Simulation summary

crystal, space group, case, theory, result
Nb-Au compound Nb3Au2, "I4/mmm, #139", -, DFT-HSE06, density of states within about 0.2 eV of the Fermi level 0.524 states/eV per atom; shear modulus (Hill average) 59.88 GPa; Young's modulus (Hill average) 162.6 GPa; elastic constant C11 264.6 GPa; elastic constant C12 165.8 GPa; elastic constant C13 142.0 GPa
Nb-Co-Pt-Al compound Nb4CoPt3Al4, "Pm, #6", -1.6% uniaxial strain parallel to [010], DFT-r2SCAN, volume 15.4 Å³ per atom
Hf-Ti-Ru compound Hf2TiRu, "P4/mmm, #123", -, rSCAN, density of states within about 0.2 eV of the Fermi level 1.185 states/eV per atom; mean Fermi velocity 3.035 10⁵ m/s
Pb7SnS8, Fm-3m, -, SOGGA, volume 25.1 Å³ per atom
strontium bismuth bromide (Sr4BiBr5), "C2/m, #12", -, PET-MAD-S 1.6 (machine-learned potential), lowest optical phonon at the zone centre (negative if imaginary) 30.72 cm⁻¹
Sr4MgZnSb4, Cm, -, DFT-PBEsol, volume 32.1 Å³ per atom
magnesium mercury lead arsenide (MgHgPb2As4), "I-4, #82", -, WC, calculated band gap 0.00 eV
Ti-Cu-Al compound Ti5Cu6Al, "Immm, #71", -, DFT-r2SCAN, bulk modulus 140 GPa